Simulation summary

LiBe₂PH₂ in P2₁/m, no. 11; r²SCAN; effective mass of electrons: 0.72 m0
Y₂Au₃Al₅ in Ibam, no. 72; r²SCAN; dNN(Au–Al): 2.45 angstrom; dNN(Y–Al): 3.13 angstrom
Ag₂CuPt₂O₆ in C2/m, no. 12; r2SCAN shifted to the HSE06 gap; computed absorption onset relative to the band gap: 0.33 eV; direct absorption onset at α = 10 μm⁻¹: 3.75 eV; 589 nm absorption coefficient due to k-conserving transitions: 0.00 per μm; ideal PCE at 0.5 μm absorber thickness (direct transitions only): 5.2 %
RePCl₉ in P1̄, no. 2; r2SCAN+rVV10; mean Bader effective charge QB of Re: 1.81 e; mean Bader effective charge QB of P: 2.98 e; mean Bader effective charge QB of Cl: -0.53 e
SrCuAgSn2 in I-4m2; r²SCAN; Fermi-level density of states: 0.32 per eV per atom
CuP₃O₉ in P2₁2₁2₁, no. 19; r²SCAN; DOS effective mass md* of the conduction band: 11 m0; Nc at 300 K: 8.6e+20 cm⁻³; gap to the next-higher conduction band in the same spin channel: 0.00 eV; hole effective mass: 16 m0; effective hole mass for density of states calculations: 7.2 m0; valence band effective density of states Nv at 300 K: 4.9e+20 cm⁻³
Rb3LiCd2H8 in P-3m1; r²SCAN; mean Bader effective charge QB of Rb: 0.81 e; mean Bader effective charge QB of Li: 0.90 e; mean Bader effective charge QB of Cd: 0.53 e; mean Bader effective charge QB of H: -0.55 e
Mg₁₄ZrCu in Amm2, no. 38; r²SCAN; Cu quadrupolar coupling constant CQ (absolute value): 23.9 MHz; position of the highest-frequency peak in the copper NQR spectrum: 12.0 MHz
RbCdAsO₄ in P2₁/m, no. 11; r2SCAN+SOC; VB spin splitting: 0.00 meV; VB spin-splitting coefficient α: 0.00 eV Å; conduction-band spin splitting: 0.00 meV; CB spin-splitting coefficient α: 0.00 eV Å
MgCuAl in Fmmm; r²SCAN; ratio of absorption cross-section to particle volume for a small sphere suspended in water at wavelengths of 400 to 700 nm: 9.7 μm²/μm³; ratio of absorption cross-section to particle volume for a small sphere suspended in water at wavelengths of 700 to 1350 nm: 3.0 μm²/μm³
ZrRu₅Ga₄ in P4/mmm, no. 123; r²SCAN; dNN(Ru–Ga): 2.62 angstrom; dNN(Zr–Ru): 2.74 angstrom
B8 magnesium telluride; r2SCAN+rVV10 shifted to the HSE06 gap; ordinary refractive index at 589 nm: 3.09; RI at 589 nm (along c): 3.12
Tl2CoGeO6 in R3; HSE06; maximum magnitude of the atomic-sphere moment μ(Co): 2.62 μB
HfPt6Zn in P4/mmm; r²SCAN; interband contribution to ε2 at 0.5 eV: 17; interband contribution to ε2 at 0.75 eV: 29; interband contribution to ε2 at 1 eV: 33; interband contribution to ε2 at 1.25 eV: 38; interband contribution to ε2 at 1.5 eV: 28; interband contribution to ε2 at 2 eV: 29
CeHg₂F₈ in I4̄2m, no. 121; r²SCAN; computed bandgap energy: 2.08 eV
MgAg₇In₂Sn₂ in I4/mmm, no. 139; r²SCAN; density of states at the Fermi energy including spin-orbit interaction: 0.34 per eV per atom
KSr₂GaO₄ in Cmcm, no. 63; r²SCAN; a-axis electron effective mass: 0.34 m0; electron effective mass along c: 0.45 m0; electron effective mass along [010]: 0.57 m0
Ca₂MnN₃ in P1̄, no. 2; r²SCAN; C11: 135 GPa; C12: 63.4 GPa; C13: 70.5 GPa; C22: 232 GPa; C23: 72.0 GPa; C33: 214 GPa
PdGeF₆ in P3̄1c, no. 163; r²SCAN; mean atomic volume: 12.1 Å³/atom
La₂Mg₁₅In₂ in R3̄m, no. 166; r²SCAN; mean Bader effective charge QB of La: 1.15 e; mean Bader effective charge QB of Mg: 0.91 e; mean Bader effective charge QB of In: -1.71 e
BaRu₂O₆ in Pbam, no. 55; r²SCAN; hole effective mass along [001]: 1.6 m0; effective hole mass parallel to a: 2.6 m0; hole eff. mass (b direction): 2.6 m0
Sc₄NiPt₂ in R3̄m, no. 166; r²SCAN; Sc 3d partial density of states at the Fermi level per eV per Sc atom: 0.52; Ni 3d partial density of states at the Fermi level per eV per Ni atom: 0.55; Pt 5d partial density of states at the Fermi level per eV per Pt atom: 0.099
ordered Mg₀.₇₅Cd₀.₂₅ in P6₃/mmc, no. 194; r²SCAN; λ_dip (reflectance): 700 nm; reflectance at the local minimum of the reflection spectrum: 82 %
Rb2KFeF6 in Fm-3m; r2SCAN+U; DOS effective mass md* of the conduction band: 27 m0; Nc at 300 K: 3.6e+21 cm⁻³; gap to the next-higher conduction band in the same spin channel: 0.00 eV; E_CBM(opposite spin) − E_CBM: 2.33 eV; hole effective mass: 4.5 m0; effective hole mass for density of states calculations: 14 m0